Calculated properties

We ran r2SCAN+SOC on In_W in tungsten dioxide in Fm-3m, no. 225 (1 in every 8 substituted) and found that its density of states within about 0.4 eV of the Fermi energy is 1.038 states/eV per atom.
When Rh3Co3Al2 in Pm, no. 6 is calculated with r2SCAN (remark: doubtful: the cell isn't fully relaxed), the density of states within about 0.4 eV of the Fermi energy is 0.595 states/eV per atom, the spin polarization near the Fermi level is -61.04 % and the maximum site-projected spin moment is 2.237 μ_B.